Simulation summary

CuIr$_{2}$Y$_{2}$ (Immm) | r2SCAN meta-GGA | phonon energy below which half of the resistivity at 77 K lies: 9.8 meV
BiBa$_{2}$ (I4/mmm) | r2SCAN meta-GGA | phonon energy below which half of the resistivity at 77 K lies: 5.1 meV
Rh$_{5}$Sr$_{2}$B$_{4}$ (Fmmm) | r2SCAN meta-GGA | phonon energy below which half of the resistivity at 77 K lies: 16 meV
CdNi$_{4}$Sc (F-43m) | r2SCAN meta-GGA | phonon energy below which half of the resistivity at 77 K lies: 17 meV
NbTi$_{7}$N$_{8}$ (Fm-3m) | r2SCAN meta-GGA | phonon energy below which half of the resistivity at 77 K lies: 20 meV
La2Au3GaAl4 (P-4m2) | r2SCAN meta-GGA | phonon energy below which half of the resistivity at 77 K lies: 9.7 meV
π-Al$_{9}$FeMg$_{3}$Si$_{5}$ | r2SCAN meta-GGA | phonon energy below which half of the resistivity at 77 K lies: 14 meV
IrCa$_{6}$Sr$_{2}$ (Fm-3m) | r2SCAN meta-GGA | phonon energy below which half of the resistivity at 77 K lies: 7.3 meV
SnRh$_{6}$Sb (Fm-3m) | PBEsol + SOC | phonon energy below which half of the resistivity at 77 K lies: 16 meV
ZrMoGe (Pnma) | r2SCAN meta-GGA | phonon energy below which half of the resistivity at 77 K lies: 18 meV
Ni$_{2}$La$_{2}$GeAs (P-6m2) | r2SCAN meta-GGA | phonon energy below which half of the resistivity at 77 K lies: 12 meV
Au$_{2}$Mg$_{2}$Ba (I4/mmm) | r2SCAN meta-GGA | phonon energy below which half of the resistivity at 77 K lies: 7.3 meV
niobium indium carbide MAX phase (P6$_{3}$/mmc) | r2SCAN meta-GGA | phonon energy below which half of the resistivity at 77 K lies: 20 meV
BiCu3Se4 (I-42m) | r2SCAN meta-GGA | phonon energy below which half of the resistivity at 77 K lies: 6.8 meV
BaRhPdSn2 (P4/nmm) | PBEsol + SOC | phonon energy below which half of the resistivity at 77 K lies: 8.6 meV
ErGa6 (P4/nbm) | r2SCAN meta-GGA | phonon energy below which half of the resistivity at 77 K lies: 7.3 meV
Y$_{2}$SrSe$_{3}$ (P-3m1) | r2SCAN meta-GGA | phonon energy below which half of the resistivity at 77 K lies: 10 meV
Cu3Au-type Ir$_{3}$Ti | PBEsol + SOC | phonon energy below which half of the resistivity at 77 K lies: 18 meV
Au$_{4}$ScY (P4/mmm) | r2SCAN meta-GGA | phonon energy below which half of the resistivity at 77 K lies: 8.7 meV
calcium diantimonide (CaSb$_{2}$) (P2$_{1}$/m) | PBEsol + SOC | phonon energy below which half of the resistivity at 77 K lies: 8.4 meV
Al$_{2}$AgPtLa (P4/nmm) | r2SCAN meta-GGA | phonon energy below which half of the resistivity at 77 K lies: 9.0 meV
ordered YSb$_{0.2}$P$_{0.8}$ (R-3m) | r2SCAN meta-GGA | phonon energy below which half of the resistivity at 77 K lies: 14 meV
Ho$_{5}$S$_{7}$ (C2/m) | r2SCAN meta-GGA | phonon energy below which half of the resistivity at 77 K lies: 12 meV
YPd2Ge2 (I4/mmm) | r2SCAN meta-GGA | phonon energy below which half of the resistivity at 77 K lies: 9.4 meV